{"compound": "Tm2Te2Se", "space_group": "R-3m", "method": "r2SCAN meta-GGA", "G [GPa]": 14, "Young's modulus [GPa]": 35}
{"compound": "Sc2SbS", "space_group": "Pnma", "method": "r2SCAN meta-GGA", "G [GPa]": 52, "Young's modulus [GPa]": 130}
{"compound": "AuPdTi6", "space_group": "Pm-3", "method": "DFT (PBEsol)", "G [GPa]": 65, "Young's modulus [GPa]": 170}
{"compound": "Cs2Ge2Si2O9", "space_group": "P-3", "method": "r2SCAN meta-GGA", "G [GPa]": 12, "Young's modulus [GPa]": 32}